Simulation summary

Task: estimate the r2SCAN+rVV10 result for an O atom (in ClH2OSi; bonded to H and Si; accepting an H bond from O, donating an H bond to O) of the adsorbed product of the step O-SiHCl2* + H2O → O-SiHCl(OH)* + HCl (earlier: SiHCl3 binds at O-H and loses Cl as HCl) on (101) face of alpha-cristobalite SiO2 carrying 4.9 hydroxyls per square nanometre as single silanols (surface coverage 0.61 nm⁻²) (remark: the product may have lower forms).
Answer: O-H bond distance 0.98 Å, O-Si bond distance 1.63 Å, d(H···A) of the H-bond accepted from O 1.86 Å, H···A contact length of the donated hydrogen bond (A = O) 1.88 Å and vertical offset Δz from the highest non-H atom of the pre-adsorption surface 1.1 Å